Simulation summary

When SrMnAsF [P4/nmm] is calculated with r2SCAN meta-GGA, the rms displacement at 298 K (F, c) is 0.105 Å and the rms displacement at 298 K (F, perpendicular to c) is 0.099 Å.

When Tl2Nb3Br9 [C2/m] is calculated with r²SCAN+rVV10, the rms displacement along one axis at 298 K (Tl) is 0.187 Å, the rms displacement along one axis at 298 K (Nb) is 0.115 Å and the rms displacement along one axis at 298 K (Br) is 0.149 Å.

We ran r²SCAN+rVV10 on MnP2S6 [C2] (temp. 300 K) and found that its median speed (heat carriers along the best direction) is 2.9 km/s and its median lifetime (heat carriers along the best direction) is 19 ps.

We ran HSE06 + SOC on holes in BaSrMgAs2 [Cmc21] and found that its Seebeck coefficient at 300 K (doping 1e+18 per cm³) is 435 μV/K, its Seebeck coefficient at 300 K (doping 1e+19 per cm³) is 249 μV/K, its Seebeck coefficient at 300 K (doping 1e+20 per cm³) is 121 μV/K and its Seebeck coefficient at 300 K (doping 1e+21 per cm³) is 38 μV/K.

We ran r²SCAN+rVV10 on BaB2Se4 [Cc] (temp. 300 K) and found that its cubic forces at classical thermal displacements percent of harmonic is 15, its four phonon percent of heat carrying phonons scattering is 13 and its tunnelling percent of conductivity is 14.

We ran r²SCAN+rVV10 on defect chalcopyrite HgGa2Se4 and found that its highest phonon frequency is 274 cm-1, its highest longitudinal phonon frequency at gamma is 274 cm-1, its mean phonon frequency is 146 cm-1, its Debye temperature of the mean phonon frequency is 281 K, its widest phonon gap is 8 cm-1 and its zero point energy is 27.2 meV/atom.

We ran r²SCAN + SOC on free carriers (electrons) in SrAl2Si2 [P-3m1] (remark: The undoped crystal's own electrons and holes change the coefficient by 10 μV/K or more up to 10²⁰ per cm³ at 300 K, up to 10²⁰ at 600 K and up to 10²⁰ at 900 K, and the second set's often at heavier doping and lower temperature too. Those values hang on the overlap, and on giving electrons and holes the same relaxation time. r2SCAN can close a real gap. HSE06 gives these bands no gap) and found that its Seebeck coefficient at 300 K (doping 1e+18 per cm³) is -34 μV/K, its Seebeck coefficient at 300 K (doping 1e+19 per cm³) is -35 μV/K, its Seebeck coefficient at 300 K (doping 1e+20 per cm³) is -39 μV/K and its Seebeck coefficient at 300 K (doping 1e+21 per cm³) is -28 μV/K.

We ran r²SCAN + SOC on holes in CaGaTaO5 [C2/c] and found that its Seebeck coefficient at 600 K (doping 1e+18 per cm³) is 776 μV/K, its Seebeck coefficient at 600 K (doping 1e+19 per cm³) is 578 μV/K, its Seebeck coefficient at 600 K (doping 1e+20 per cm³) is 380 μV/K and its Seebeck coefficient at 600 K (doping 1e+21 per cm³) is 187 μV/K.